Computed values

When mode I cleavage on (10-11) in rhenium [P63/mmc, no. 194] (split where the atomic layer spacing is 1.75 Å) is calculated with r2SCAN+rVV10 on r2SCAN geometries (remark: not checked against measurements; in r2SCAN the structure is unstable, or nearly so, even before it's strained), the ideal work of separation to form two surfaces relaxed with (1×1) periodicity is 8.02 J/m2, the unrelaxed cleavage energy (total for both faces) is 8.22 J/m2 and the σ_max of the rigid traction–separation curve (estimated at the r²SCAN peak position) is 50.8 GPa.